Computed values

KNaTiF6 (space group P312), neutral O interstitial, 27-atom cell by r2SCAN -> largest displacement magnitude among host-lattice atoms 1.117 angstrom
CaIr$_{3}$Ti$_{2}$ (space group P4/mmm, No. 123), neutral native Ca interstitial, 54-atom cell by r2SCAN -> largest displacement magnitude among host-lattice atoms 0.735 angstrom
Sr4PdZn3 (space group Pmm2), neutral Zn vacancy (site 3 of 3), 32-atom cell by r2SCAN -> largest displacement magnitude among host-lattice atoms 0.167 angstrom
Pt$_{2}$Si$_{2}$Zr (space group P4/nmm, No. 129), neutral native Zr interstitial, 40-atom cell by PBEsol -> largest displacement magnitude among host-lattice atoms 1.286 angstrom
Se$_{5}$Y$_{6}$Zn (space group C2/m, No. 12), neutral native Zn interstitial, 36-atom cell by r2SCAN -> largest displacement magnitude among host-lattice atoms 0.371 angstrom
In5AlP2As4 (space group Cm), neutral Al interstitial, 36-atom cell by r2SCAN -> largest displacement magnitude among host-lattice atoms 0.171 angstrom
HfIrRh2 (space group P4/mmm), neutral O interstitial, 32-atom cell by r2SCAN -> largest displacement magnitude among host-lattice atoms 0.151 angstrom
HfPdSi (space group Pnma, No. 62), neutral native Pd interstitial, 24-atom cell by r2SCAN -> largest displacement magnitude among host-lattice atoms 0.433 angstrom
ThFe2Si2 (space group I4/mmm), neutral Fe interstitial, 25-atom cell by PBEsol -> largest displacement magnitude among host-lattice atoms 0.283 angstrom
H$_{6}$RuYb$_{2}$ (space group Fm$\bar{3}$m, No. 225), neutral interstitial He atom, 36-atom cell by r2SCAN -> largest displacement magnitude among host-lattice atoms 0.031 angstrom
V2Pd (space group Fd-3m), neutral N interstitial, 24-atom cell by r2SCAN -> largest displacement magnitude among host-lattice atoms 0.734 angstrom
AgAu$_{5}$ (space group Amm2, No. 38), neutral interstitial O atom, 36-atom cell by r2SCAN -> largest displacement magnitude among host-lattice atoms 0.244 angstrom
MoPdSe$_{6}$Zr (space group Cm, No. 8), neutral native Pd interstitial, 27-atom cell by r2SCAN+rVV10 -> largest displacement magnitude among host-lattice atoms 0.086 angstrom
C$_{2}$K$_{2}$MgO$_{6}$ (space group R$\bar{3}$m, No. 166), neutral interstitial H atom, 33-atom cell by PBEsol -> largest displacement magnitude among host-lattice atoms 0.765 angstrom
CGeY$_{3}$ (space group Cmcm, No. 63), neutral interstitial N atom, 30-atom cell by r2SCAN -> largest displacement magnitude among host-lattice atoms 0.118 angstrom
Ge$_{7}$S$_{2}$Se$_{2}$Te$_{3}$ (space group Cm, No. 8), neutral interstitial Cu atom, 56-atom cell by PBEsol -> largest displacement magnitude among host-lattice atoms 0.239 angstrom